With DFT (r2SCAN), we obtain for Ta₂O₅ (C2/m) an electrons per atom (filled shells, Ta 5d) of 2.3, a band centre from the valence band top (filled shells, Ta 5d) of -3.48 eV, an electrons per atom (filled shells, O 2p) of 4.8 and a band centre from the valence band top (filled shells, O 2p) of -2.22 eV.
With DFT (r2SCAN), we obtain for Ba₄AlNbO₈ (Cmmm) an electrons per atom (filled shells, O 2p) of 5.2 and a band centre from the valence band top (filled shells, O 2p) of -1.99 eV.
With DFT (r2SCAN), we obtain for Ca₃Ce₂NpN₆ (C2/m) an electrons per atom (filled shells, Ce 5d) of 1.7, a band centre from the valence band top (filled shells, Ce 5d) of -2.74 eV, an electrons per atom (filled shells, Ce 4f) of 0.9, a band centre from the valence band top (filled shells, Ce 4f) of -1.70 eV, an electrons per atom (filled shells, Np 6d) of 1.7 and a band centre from the valence band top (filled shells, Np 6d) of -2.81 eV.
Calculations on ZrPS (P4/nmm) with DFT (r2SCAN) yield an electrons per atom (filled shells, Zr 4d) of 2.9, an electrons per atom (filled shells, P 3p) of 3.4, a band centre from the Fermi level (filled shells, P 3p) of -5.02 eV, an electrons per atom (filled shells, S 3p) of 4.6 and a band centre from the Fermi level (filled shells, S 3p) of -4.76 eV.
With DFT (r2SCAN), we obtain for ScMg₅Pd₂ (Immm) an electrons per atom (filled shells, Sc 3d) of 1.8, a band centre from the Fermi level (filled shells, Sc 3d) of -1.51 eV, an electrons per atom (filled shells, Pd 4d) of 9.6 and a band centre from the Fermi level (filled shells, Pd 4d) of -3.19 eV.
Calculations on Zr2MnAu (P4/mmm) with DFT (r2SCAN) yield an electrons per atom (filled shells, Zr 4d) of 3.2, a band centre from the Fermi level (filled shells, Zr 4d) of -1.94 eV, an electrons per atom (filled shells, Mn 3d) of 5.6, a band centre from the Fermi level (filled shells, Mn 3d) of -2.76 eV, an electrons per atom (filled shells, Au 5d) of 9.6 and a band centre from the Fermi level (filled shells, Au 5d) of -5.26 eV.
With DFT (r2SCAN), we obtain for ZrCuZn (P6̄2m) an electrons per atom (filled shells, Zr 4d) of 3.4, a band centre from the Fermi level (filled shells, Zr 4d) of -1.94 eV, an electrons per atom (filled shells, Cu 3d) of 9.6, a band centre from the Fermi level (filled shells, Cu 3d) of -3.57 eV, an electrons per atom (filled shells, Zn 3d) of 9.9 and a band centre from the Fermi level (filled shells, Zn 3d) of -7.19 eV.
With DFT (r2SCAN), we obtain for Ir₂MnGa (P4/mmm) an electrons per atom (filled shells, Ga 4p) of 2.4 and a band centre from the Fermi level (filled shells, Ga 4p) of -4.88 eV.
With DFT (r2SCAN), we obtain for PrAuSn (P63/mmc) an electrons per atom (filled shells, Pr 5d) of 2.1, a band centre from the Fermi level (filled shells, Pr 5d) of -2.55 eV, an electrons per atom (filled shells, Au 5d) of 9.6, a band centre from the Fermi level (filled shells, Au 5d) of -5.13 eV, an electrons per atom (filled shells, Sn 5s) of 1.4 and a band centre from the Fermi level (filled shells, Sn 5s) of -7.90 eV.
With DFT (r2SCAN), we obtain for Cu2AsSe2S (Cmc21) an electrons per atom (filled shells, Cu 3d) of 9.7, a band centre from the Fermi level (filled shells, Cu 3d) of -2.31 eV, an electrons per atom (filled shells, As 4s) of 1.8, a band centre from the Fermi level (filled shells, As 4s) of -10.82 eV, an electrons per atom (filled shells, As 4p) of 2.8 and an electrons per atom (filled shells, Se 4p) of 4.6.
Calculations on Tl2PbPu3O12 (P-1) with r2SCAN+U yield an electrons per atom (filled shells, O 2p) of 4.4 and a band centre from the valence band top (filled shells, O 2p) of -2.48 eV.
Calculations on Er₃Cu₄Sn₄ (Immm) with DFT (r2SCAN) yield an electrons per atom (filled shells, Er 5d) of 2.2, a band centre from the Fermi level (filled shells, Er 5d) of -2.49 eV, an electrons per atom (filled shells, Cu 3d) of 9.7, a band centre from the Fermi level (filled shells, Cu 3d) of -3.26 eV, an electrons per atom (filled shells, Sn 5s) of 1.4 and a band centre from the Fermi level (filled shells, Sn 5s) of -8.01 eV.
Calculations on Ba₆YCu₃O₁₁ (Cm) with DFT (r2SCAN) yield an electrons per atom (filled shells, Ba 5p) of 5.9, a band centre from the valence band top (filled shells, Ba 5p) of -11.28 eV, an electrons per atom (filled shells, Y 4d) of 1.4, a band centre from the valence band top (filled shells, Y 4d) of -2.59 eV, an electrons per atom (filled shells, Cu 3d) of 9.2 and a band centre from the valence band top (filled shells, Cu 3d) of -2.77 eV.
With DFT (r2SCAN), we obtain for MgCu₉Sb₂ (R3̄m) an electrons per atom (filled shells, Cu 3d) of 9.8, a band centre from the Fermi level (filled shells, Cu 3d) of -3.08 eV, an electrons per atom (filled shells, Sb 5s) of 1.8, a band centre from the Fermi level (filled shells, Sb 5s) of -9.33 eV, an electrons per atom (filled shells, Sb 5p) of 3.7 and a band centre from the Fermi level (filled shells, Sb 5p) of -3.91 eV.
With DFT (r2SCAN), we obtain for Ca₂Au₃Zn₄Ga (P4̄m2) an electrons per atom (filled shells, Ga 4p) of 3.2 and a band centre from the Fermi level (filled shells, Ga 4p) of -2.88 eV.
Calculations on BaBi(PO4)2 (P-3) with DFT (r2SCAN) yield an electrons per atom (filled shells, Ba 5p) of 6.0, a band centre from the valence band top (filled shells, Ba 5p) of -10.90 eV, an electrons per atom (filled shells, Bi 6s) of 1.6, a band centre from the valence band top (filled shells, Bi 6s) of -8.40 eV, an electrons per atom (filled shells, Bi 6p) of 1.2 and a band centre from the valence band top (filled shells, Bi 6p) of -5.73 eV.